[HSE06] rhombohedral Rb2SnTeO6 (R3): theoretical band gap = 4.24 eV
[B3LYP] monoclinic Be4Si3CN8 (C2), -3.6% uniaxial strain along [001], other dimensions held: theoretical band gap = 5.64 eV
[AM05] tetragonal LaNiGa3 (I-4m2): theoretical band gap = 0.00 eV
[HSE06] tetragonal Co4Ge (I4/m): theoretical band gap = 0.00 eV
[LDA] Ti2SnS3Se3 (P3m1), on the lattice of Hf2SnS3Se3: theoretical band gap = 0.00 eV
[HSE06] tetragonal AgAuCuPSe4 (I-4): theoretical band gap = 1.02 eV
[GW (G0W0 from PBE)] FeMn (Pm-3m): theoretical band gap = 0.00 eV
[HLE16] GaAl2As3 (P3m1), +2% biaxial strain in the (10-10) plane, other dimensions held: theoretical band gap = 1.13 eV
[HSE06] Mg2NaInSe4 (Cm), on the lattice of Mg2AgInSe4: theoretical band gap = 2.08 eV
[AM05] tetragonal AlTiTa (P4/nmm), on the lattice of MgTiTa: theoretical band gap = 0.00 eV
[HSE06] tetragonal LiGa3As2Te2 (P-4m2): theoretical band gap = 1.39 eV
[HISS] Mg2In3 (R-3m): theoretical band gap = 0.00 eV
[HSE06] tetragonal ZnNi4AlP (P4/mmm): theoretical band gap = 0.00 eV
[BLYP] SnGe (Pmna), +1% uniaxial strain along [010]: theoretical band gap = 0.00 eV
[PBEsol] Ba3As3P3N8O6 (P1) (remark: doubtful: the cell isn't fully relaxed): theoretical band gap = 3.46 eV
[r2SCAN+SOC] La3YBi4 (Cmmm), +4.5% shear strain between [100] and [001]: theoretical band gap = 0.00 eV
[HISS] stannite Cu2HgSnSe4, +0.5% uniaxial strain along [110]: theoretical band gap = 0.80 eV; vs experimental value: unstrained Cu2HgSnSe4 (tetragonal, I-42m): band gap = 0.17 eV
[BLYP] Sc2SnSe4 (C2/m): theoretical band gap = 0.49 eV
[r2SCAN] tetragonal cadmium gallium selenide (P-42m): theoretical band gap = 1.47 eV; vs experimental value: CdGa2Se4 (I-4): band gap = 2.43 eV (single crystal, photoelectric measurements)
[PBEsol] hexagonal Ni6AgSb (P-6m2), on the lattice of Ni6InSb: theoretical band gap = 0.00 eV
[HSE06] rhombohedral Ge3Si5 (R3m), -1.6% uniaxial strain along [0001]: theoretical band gap = 0.94 eV
[PBEsol] triclinic CuCd2As2O8 (P-1): theoretical band gap = 0.73 eV
[LDA] monoclinic Cu2B2S3Se (C2), -1% biaxial strain in the (001) plane: theoretical band gap = 1.47 eV
[r2SCAN] cubic antiperovskite Sr3SnO (remark: doubtful: the gap is so narrow that the bands may be crossed or inverted): theoretical band gap = 0.05 eV